1. wurtzite BeTe [#186], carriers: holes: PBEsol, with HSE06's band energies acoustic-phonon share of the inverse hole mobility 1/μ_h (nearest 5%) 20 %, m*_DOS,h (HSE06 bands) 0.38 m₀